hexagonal tin germanide (SnGe) (space group P6<sub>3</sub>/mmc, hexagonal), (10-10) surface, 6.7 Å film; PBEsol (remark: doubtful); DOS near E<sub>F</sub> (about ±0.2 eV) 0.563 states/eV per atom
ZrTiSiGe (space group P21/m); PBEsol; DOS near E<sub>F</sub> (about ±0.2 eV) 0.362 states/eV per atom